Simulation summary

r2SCAN+U+rVV10 gives rubidium chromium chloride (Rb$_2$CrCl$_4$) (I4/mmm) a magnetisation of 0.24 T and a spin polarisation at Fermi level of 100 %. Experiment gives Rb2CrCl4 (phase not stated) a saturation magnetisation of 0.227 T.

r²SCAN gives Eu$_2$(AsO$_4$)(CO$_3$) (P-1) a magnetisation of 1.07 T and a spin polarisation at Fermi level of 100 %.

r²SCAN gives zirconium niobium carbide (Zr$_4$NbC$_4$) (I4/m) a magnetisation of 0.027 T and a spin polarisation at Fermi level of 5 %.

r²SCAN gives Cu2AsO4 (I41/amd) a magnetisation of 0.15 T and a spin polarisation at Fermi level of -100 %.

r2SCAN+U+rVV10 predicts that TlCoAsCl$_6$ (P312) has a magnetisation of 0.14 T.

r²SCAN predicts that the Ni-Pt-Sn compound Ni$_4$PtSn (P6/mmm) has a magnetisation of 0.32 T and a spin polarisation at Fermi level of -64 %.

r2SCAN+U predicts that sodium barium neptunium oxide (NaBa$_3$NpO$_6$) (R-3c) has a magnetisation of 0.12 T.

r²SCAN predicts that scandium copper nitride (Sc$_3$CuN) (Pm-3m) has a magnetisation of 0.17 T and a spin polarisation at Fermi level of -59 %.

r2SCAN+rVV10 predicts that barium silver plutonium sulfide (Ba$_2$AgPuS$_5$) (Cmc2$_1$) has a magnetisation of 0.18 T and a spin polarisation at Fermi level of 49 %.

r²SCAN gives the Mn-Ag-Au compound MnAgAu (I4mm) a magnetisation of 0.98 T and a spin polarisation at Fermi level of -19 %.

r²SCAN gives iron tantalum sulfide (Fe$_3$Ta$_2$S$_8$) (Pbam) a magnetisation of 0.28 T and a spin polarisation at Fermi level of -93 %.

r²SCAN gives KPtTeO$_6$ (P312) a magnetisation of 0.082 T and a spin polarisation at Fermi level of -99 %.

r2SCAN+U+rVV10 gives magnesium manganese iodide (MgMn$_5$I$_{12}$) (C2/m) a magnetisation of 0.095 T.

r²SCAN gives bismuth copper oxide (Bi$_5$Cu$_2$O$_{12}$) (C2/m) a magnetisation of 0.23 T and a spin polarisation at Fermi level of -86 %.

r²SCAN predicts that manganese silicide (Mn$_5$Si) (Cmmm) has a magnetisation of 0.31 T and a spin polarisation at Fermi level of -9 %.

r2SCAN+U predicts that Zn5MnO4(BO3)2 (Pmc21) has a magnetisation of 0.20 T and a spin polarisation at Fermi level of 91 %.